Crystal; Case; Functional; Remark; Al 2p3/2 core-electron binding energy (CEBE) from the adsorbate-free substrate's vacuum level on a scale anchored to one measured line [eV]
pristine (0001) facet of α-phase Al2O3; "surface Al atom (bonded to 3 O, and to I of the adsorbate; 0.5 Å above the adsorbate-free surface's top heavy atom) beside reacted TiI4 (split into I3Ti (on Al and O) and I (on Al)), coverage 0.73 per nm²"; PBEsol ΔSCF on r2SCAN+rVV10 geometries; "its lab check passed, but had no case like this; its calibration, in a metal, may not carry over; other products may be lower"; 77.67
AlN(0001), with NH2 on three in four of the top Al atoms and NH3 on the rest; Al atom (bonded to 3 C, and to N of the surface) of intact adsorbed AlMe3, coverage 1.00 per nm²; r2SCAN ΔSCF on r2SCAN+rVV10 geometries; "its lab check passed, but had no case like this; the slab has an unscreened polarization field; the slab's own field lowers the top's lines by roughly 0.55 eV against the substrate's; its calibration, in a metal, may not carry over"; 76.28